Simulation summary

compound	theory	lower principal epitaxial strain with respect to its own bcc (110) (positive = tensile) [%]	maximum principal misfit strain against its own bcc (110) plane (positive in tension) [%]	film strain from lattice misfit, fcc (111) at the same volume per atom as the unstrained state (positive for tension) [%]
pseudomorphic tungsten on zirconium (0001)	r2SCAN+rVV10	2.3	25.3	14.8